First-principles data

aluminium nitride, Li(Al)-S(N) pair, charge +1, spin 1, about Cs symmetry, nucleus: N with 4 Al at 1.87 to 1.90 Å, 2.91 Å from the atom with the most spin, mean of 2 alike by HSE06 → isotropic part of the nitrogen-14 hyperfine tensor 1.06 MHz, ¹⁴N anisotropic hyperfine constant b (A∥ = a + 2b) 0.96 MHz, C_Q(¹⁴N) 0.07 MHz, N↑ − N↓ in the atom's Voronoi cell 0.032 electrons, spin-up minus spin-down s occupation in the atom's PAW sphere 0.001 electrons, site-projected net spin of p character (PAW sphere) 0.024 electrons